[r²SCAN] tetragonal TiV2O3 (P4/mmm): modulus of rigidity (G) = 136 GPa, Young's modulus E = 339 GPa
[r2SCAN+rVV10] monoclinic Li2V5F12 (C2/m): volumetric mass density = 3.75 g/cm³, energy relative to competing phases = 27 meV atom⁻¹, E_coh per atom = 5.09 eV/atom
[r2SCAN+rVV10] orthorhombic AuI (Pmma), no spin: volumetric mass density = 6.61 g/cm³, E_coh per atom = 2.53 eV/atom; vs experiment: AuI (P42/ncm): density 8.25 g/cm³ (293 K, pycnometry), cohesive energy 501 kJ/mol, or 2.6 eV per atom (heats of formation)
[r²SCAN] double perovskite Pr2FeCrO6 (remark: 4f levels left out): computed band-gap energy = 1.19 eV